Computed values

When V8CrFe3 [C2/m, #12] is calculated with PBEsol, the mean distance between the iron site and the 8 closest atoms is 2.473 Å.

We ran HSE06+D3 on CBr3F3Ge [C2/m, #12] (pressurized to 1 GPa) and found that its volume per atom is 23.1 Å3/atom.

We ran LDA+SOC on AuBe5-type UNi5 ((111) biaxial strain, ε = +4.5%) and found that its volume per atom is 12.6 Å3/atom.

We ran MACE-MPA-0 (machine-learned potential) on Ru4Cu5Al3 [P3m1, #156] and found that its ΔHf is -0.12 eV per atom.